second transition state in the aqueous cleavage of the In-O bond of In(OH)2(H2O)-OZn(OH)(H2O)2 (a cluster model of an oxide of In, Ga, Zn or Sn, such as IGZO or ITO) by F⁻, 3 further explicit waters, etchant at 1 mol/L, a path on which the metal first binds the new group; at this point: In-O breaks
functional: ωB97M-V/SMD//B3LYP-D4
In-O Wiberg bond order (bond to the leaving group): 0.08
intrinsic atomic orbital charge on the central In: 1.61 e
intrinsic atomic orbital charge on the leaving O: -1.06 e

the second transition state in the aqueous cleavage of the In-O bond of In(OH)2(H2O)-OZn(OH)(H2O)2 (a cluster model of an oxide of In, Ga, Zn or Sn, such as IGZO or ITO) by HF with H3O⁺, 3 further explicit waters, etchant at 1 mol/L, its parts already together, a path on which the metal first binds the new group; at this point: 2 H transfers
functional: ωB97M-V/SMD//B3LYP-D4
In-O Wiberg bond order (bond to the leaving group): 0.23
intrinsic atomic orbital charge on the central In: 1.62 e
intrinsic atomic orbital charge on the leaving O: -0.82 e